Q: What does r²SCAN+rVV10 give for the etch step F(g) → F (on its neighbour Si), with the surface's Si-Si parted (the first reaction of F• near the Si-Si back bond of (*Si)2(*SiF)SiF) on dimer-reconstructed Si(100)-(2×1) surface with each dimer atom capped by one F (A = 1.18 nm² per surface cell)?
A: The zero-point vibrational energy correction to the reaction energy, separated reactants to product is 0.05 eV.